First-principles data

Q: What does rev-vdW-DF2 give for H$_{2}$_ads → 2 H_ads on Mo(110) (CO precoverage = 12.5 nm⁻²) (1.12 nm² cell) (remark: this method missed its lab check on clean surfaces' barriers)?
A: The barrier height from the adsorbed reactant to the transition state is 0.79 eV, the reverse reaction barrier with respect to separately adsorbed products is 1.06 eV and the apparent activation energy relative to the gas-phase reactant is 0.74 eV.

Task: estimate the RPBE//rev-vdW-DF2 result for the surface reaction cyclo[C(CH)CCHCHCH](ads) → cyclo[C(CH)CCCHCH](ads) + H(ads) on IrSi(011) (Si termination, b < a < c setting).
Answer: barrier height from the adsorbed reactant to the transition state 1.36 eV

Q: What does optB88-vdW//rev-vdW-DF2 give for *SiF2I2 → *SiFI2 + *F on the Ni/Si-terminated NiSi(111) facet (remark: the same calculation in rev-vdW-DF2 missed its lab check; only an estimate, as no saddle converged)?
A: The barrier height from the adsorbed reactant to the transition state is 1.01 eV and the apparent activation energy relative to the gas-phase reactant is 0.34 eV.

Q: What does r2SCAN+rVV10//rev-vdW-DF2 give for the dissociation step cyclo[C(CH$_{2}$CH$_{3}$)(SiH)CHCHCHCH]_ads → CpEt_ads + SiH_ads on the CoSi$_{2}$(111) slab terminated by Si (remark: the same calculation in rev-vdW-DF2 missed its lab check; the barrier may be too low, as DFT didn't follow the whole path)?
A: The barrier height from the adsorbed reactant to the transition state is 0.69 eV.

Q: What does rev-vdW-DF2 give for the reaction Rh(C2H4)2(Cp)* → Rh(cyclo[CCHCHCHCH])(C2H4)2* + H* on Rh(111) precovered with 10.2 O per nm² (1.57 nm² cell) (remark: this method missed its lab check on clean surfaces' barriers; includes a transfer of charge that depends on the cell, and is probably overstated)?
A: The barrier height from the adsorbed reactant to the transition state is 0.57 eV.

Q: What does r2SCAN+rVV10//rev-vdW-DF2 give for the reaction Ti(N(CH3)2)2* → Ti(N(CH3)2)* + N(CH3)2* on Si-terminated TiSi(210) (axes b < c < a) (remark: the same calculation in rev-vdW-DF2 missed its lab check; the saddle has no imaginary mode on a rigid slab)?
A: The barrier height from the adsorbed reactant to the transition state is 1.10 eV.

Q: What does rev-vdW-DF2 give for Ti(CH$_{3}$)(NH$_{2}$)Cl$_{3}$* dissociation into Ti(NH$_{2}$)Cl$_{3}$* and CH$_{3}$* on the N/Ti-terminated TiN(100) surface (remark: this method missed its lab check)?
A: The barrier height from the adsorbed reactant to the transition state is 1.03 eV.

Task: estimate the RPBE//rev-vdW-DF2 result for CHOH* dissociation into CH* and OH* on the Si/Ti-terminated Ti$_{5}$Si$_{3}$(0001) surface (remark: its magnetic state may differ from rev-vdW-DF2's; the program warned about an electronic state).
Answer: barrier height from the adsorbed reactant to the transition state 0.11 eV

Q: What does optB88-vdW//rev-vdW-DF2 give for CH$_{2}$NH* → CH$_{2}$N* + H* on the Al-terminated RuAl(100) surface (remark: the same calculation in rev-vdW-DF2 missed its lab check)?
A: The barrier height from the adsorbed reactant to the transition state is 1.71 eV and the apparent activation energy relative to the gas-phase reactant is -0.10 eV.

Task: estimate the r2SCAN+rVV10//rev-vdW-DF2 result for the reaction CH3C(C)CHC(C)CH* → CH3C(C)CHC(C)C* + H* on Ru(0001) (remark: the same calculation in rev-vdW-DF2 missed its lab check).
Answer: barrier height from the adsorbed reactant to the transition state 0.58 eV

Q: What does r2SCAN+rVV10//rev-vdW-DF2 give for AlHCl$_{2}$* → AlHCl* + Cl* on W(110) (remark: the same calculation in rev-vdW-DF2 missed its lab check)?
A: The barrier height from the adsorbed reactant to the transition state is 0.01 eV and the apparent activation energy relative to the gas-phase reactant is -3.37 eV.

Task: estimate the RPBE//rev-vdW-DF2 result for CH$_{2}$* → CH* + H* on the Si-terminated Mo$_{5}$Si$_{3}$(110) surface.
Answer: barrier height from the adsorbed reactant to the transition state 0.67 eV

Task: estimate the RPBE//rev-vdW-DF2 result for scission of surface-bound CH$_{2}$OH into surface-bound CH$_{2}$ and OH on Co(0001).
Answer: barrier height from the adsorbed reactant to the transition state 0.58 eV

Task: estimate the RPBE//rev-vdW-DF2 result for SiH$_{3}$SiH$_{2}$ dissociation into SiH$_{3}$ and SiH$_{2}$ on the Ni-terminated (100) surface of δ-Ni$_{2}$Si (lattice axes b < a < c) (remark: a bond is so stretched that an adsorbate may be little more than its pieces; the barrier may be too low, as DFT didn't follow the whole path).
Answer: barrier height from the adsorbed reactant to the transition state 0.42 eV

Task: estimate the optB88-vdW//rev-vdW-DF2 result for the reaction CH2CH* → CH2* + CH* on Si-terminated MnP-type RhSi(011) (axes b < a < c) (remark: the same calculation in rev-vdW-DF2 missed its lab check).
Answer: barrier height from the adsorbed reactant to the transition state 1.67 eV

Q: What does optB88-vdW//rev-vdW-DF2 give for CHOH* dissociation into CH* and OH* on the Al/Sc-terminated Al$_{3}$Sc(111) surface (remark: the same calculation in rev-vdW-DF2 missed its lab check)?
A: The barrier height from the adsorbed reactant to the transition state is 0.32 eV.

Task: estimate the rev-vdW-DF2 result for the reaction MoON* → MoO* + N* on Mo/N-terminated β-Mo2N(001) (remark: this method missed its lab check).
Answer: barrier height from the adsorbed reactant to the transition state 1.10 eV

Task: estimate the RPBE//rev-vdW-DF2 result for the reaction Al(CH3)2F* → Al(CH3)2* + F* on Al/Ni-terminated NiAl(110).
Answer: barrier height from the adsorbed reactant to the transition state 0.50 eV and apparent activation energy relative to the gas-phase reactant 0.01 eV

Q: What does RPBE//rev-vdW-DF2 give for Si$_{2}$H$_{6}$* → SiH$_{3}$SiH$_{2}$* + H* on the Si-terminated NbSi$_{2}$(10$\bar{1}$2) surface (remark: it probably has a faster way to split)?
A: The barrier height from the adsorbed reactant to the transition state is 0.01 eV and the apparent activation energy relative to the gas-phase reactant is -0.13 eV.

Task: estimate the optB88-vdW//rev-vdW-DF2 result for CHC(CF$_{3}$)O* → CHC(CF$_{2}$)O* + F* on Cu(111) (remark: the same calculation in rev-vdW-DF2 missed its lab check).
Answer: barrier height from the adsorbed reactant to the transition state 0.93 eV

Q: What does RPBE//rev-vdW-DF2 give for BHN(C(CH$_{3}$)(NCH$_{3}$))(CH$_{3}$)* → Me-amd* + BH* on the Ir(111) surface (Me-amd: N,N'-dimethylacetamidinate)?
A: The barrier height from the adsorbed reactant to the transition state is 0.29 eV.

Q: What does rev-vdW-DF2 give for the dissociation AlH* → Al* + H* on Al/Ir-terminated IrAl(110) (remark: this method missed its lab check; an earlier saddle may be higher; only an estimate, as no saddle converged)?
A: The barrier height from the adsorbed reactant to the transition state is 0.35 eV.

Q: What does r2SCAN+rVV10//rev-vdW-DF2 give for the H dissociation step SiHOC(CH$_{3}$)(CHC(CH$_{3}$)(O))(ad) → SiOC(CH$_{3}$)(CHC(CH$_{3}$)(O))(ad) + H(ad) on the Si-terminated PtSi(011) slab (bulk cell with b < a < c) (remark: the same calculation in rev-vdW-DF2 missed its lab check)?
A: The barrier height from the adsorbed reactant to the transition state is 0.71 eV.

Q: What does RPBE//rev-vdW-DF2 give for the reaction CHNH2* → CHNH* + H* on Al-terminated θ-CuAl2(001)?
A: The barrier height from the adsorbed reactant to the transition state is 1.46 eV.